Calculated properties

| crystal | space group | method | volume [Å³/atom] |
|---|---|---|---|
| ordered Sn0.5Ge0.25Si0.25 | No. 12 | GGA-PBEsol | 27 |
| Zr2CSb | No. 166 | MS1 | 18 |